We ran PBEsol ΔSCF on r2SCAN+rVV10 geometries on a surface Co atom (bonded to H and 7 Si; 0.6 Å below the adsorbate-free surface's top heavy atom) beside reacted SiH3(NiPr2) (split into C6H16NSi (on Co and Si) and H (on Co and Si)) on bare CoSi2(111), ending in a Si-Co-Si trilayer (coverage 0.91 per nm²) (remark: its lab check passed, but had no case like this; its calibration, in a metal, may not carry over; other products may be lower) and found that its core-level Co 2p3/2 binding energy (from the Fermi level, calibrated to one measured line) is 778.53 eV.
When a surface Co atom (bonded to H and 9 Co, and to Si of the adsorbate; 0.1 Å above the adsorbate-free surface's top heavy atom) beside reacted SiHMe3 (split into C3H9Si (on Co) and H (on Co)) on pristine Co(0001) (surface coverage 1.19 nm⁻²) is calculated with RPBE ΔSCF on r2SCAN+rVV10 geometries (remark: its lab check passed, but had no case like this; its calibration, in a metal, may not carry over; other products may be lower; about the mean of a spin-split line), the core-level Co 2p3/2 binding energy (from the Fermi level, calibrated to one measured line) is 778.12 eV.